r²SCAN predicts that the dilute limit of Y doping in Hf5N2 in #15 has an enthalpy of dissolution per Y atom of 0.70 eV, an Y solution enthalpy at saturation of 0.82 eV and a change in supercell volume due to one Y atom of 6.0 Å³. r²SCAN predicts that the dilute limit of Y doping in Hf6CN2 in #162 has an enthalpy of dissolution per Y atom of 0.89 eV, an Y solution enthalpy at saturation of 0.94 eV and a change in supercell volume due to one Y atom of 5.6 Å³. r²SCAN gives a dilute Y solute in Zr3C in R-3m an enthalpy of dissolution per Y atom of 0.26 eV, an Y solution enthalpy at saturation of 0.26 eV and a change in supercell volume due to one Y atom of 6.1 Å³. r²SCAN gives the dilute limit of Y doping in cubic ZrC an enthalpy of dissolution per Y atom of -0.17 eV, an Y solution enthalpy at saturation of 0.75 eV and a change in supercell volume due to one Y atom of 5.2 Å³. r²SCAN predicts that the dilute limit of Y doping in MoB3 in #166 has an enthalpy of dissolution per Y atom of 0.79 eV, an Y solution enthalpy at saturation of 4.23 eV and a change in supercell volume due to one Y atom of 10.5 Å³. r²SCAN predicts that the dilute limit of Y doping in V2B3 in #63 has an enthalpy of dissolution per Y atom of 1.48 eV, an Y solution enthalpy at saturation of 3.19 eV and a change in supercell volume due to one Y atom of 11.6 Å³. r²SCAN predicts that the dilute limit of Y doping in Sc3Hf5N8 in #166 has an enthalpy of dissolution per Y atom of -1.98 eV, an Y solution enthalpy at saturation of 0.35 eV and a change in supercell volume due to one Y atom of 5.6 Å³. r²SCAN gives the dilute limit of Y doping in HfTa5C6 in #12 an enthalpy of dissolution per Y atom of -0.90 eV, an Y solution enthalpy at saturation of 0.36 eV and a change in supercell volume due to one Y atom of 4.6 Å³. r²SCAN gives the dilute limit of Y doping in Hf4N3 in #160 an enthalpy of dissolution per Y atom of -0.09 eV, an Y solution enthalpy at saturation of 0.52 eV and a change in supercell volume due to one Y atom of 5.3 Å³. r²SCAN gives a dilute Y solute in Nb2GaC MAX phase in P63/mmc an enthalpy of dissolution per Y atom of -0.39 eV, an Y solution enthalpy at saturation of 1.25 eV and a change in supercell volume due to one Y atom of 9.8 Å³.